When Se replacing S neighboring C replacing S (SeS–CS) in 2H-MoS2 is calculated with r²SCAN (remark: C_S–Se_S(-1) has its parts in two layers), the pair binding energy for (C_S-Se_S)^{-1} from C_S^{-1} + Se_S^{0} (> 0 is attractive) is 0.03 eV. We ran r²SCAN+rVV10 on a substitutionally disordered alloy of Mo0.65Hf0.35Se2 (R3m, no. 160) and found that its mean abs. μ_spin in Mo spheres is 0.19 Bohr magnetons. We ran HSE on Mg replacing Al (MgAl) in monoclinic AlO4Ta (C2/m, no. 12) and found that its (+1/0) level relative to the valence band maximum is 0.73 eV, its donor ionization energy (+1/0) is 5.02 eV, its acceptor ionization energy (0/-1) is 0.74 eV and its (0/-1) level's depth below the conduction band minimum is 5.00 eV. We ran r²SCAN on the (001) surface of Zr9S2 (I41/amd) (ending in half a plane of Zr over 4 S) and found that its work function is 3.7 eV.